According to DFT (r2SCAN), cleavage through a sheet of P on N sites in the (10-10) plane of TaN (P-6m2) (WC-type, P at 2.95 atoms/nm² (1 per 4 primitive cells of the plane), neutral cell, cleavage between planes 1.70 Å apart, N outermost on one fracture face and Ta on the other) (remark: not checked against measurements; r2SCAN probably overstates the clean faces' magnetism; the clean faces are a reconstruction, which may need heat to form) has a change in the relaxed work of separation per P atom (its segregation energy from the crystal to the new surface, negative if it embrittles) of -2.14 eV, a relative change in the relaxed work of separation (from the pure crystal's) of -24.3 % and a relaxed work of separation (both faces together) of 3.16 J/m².